| formula | space group | system | functional | calculated E_g^dir [eV] |
|---|---|---|---|---|
| RuTaAs | F4̄3m | ε_biax = +3% in the (111) plane, all other strains zero | DFT-PBEsol | 0.427 |